Simulation summary

crystal  space group  case  functional  mean density of states in a window of roughly ±0.4 eV centred on E$_F$ [states/eV per atom]  strain energy [meV per atom]  stress along the uniaxial loading direction (positive for tension) [GPa]
Ta3Nb2VN6  P-6  +0.5% uniaxial strain along [0001]  PBE  0.172  0.471  2.807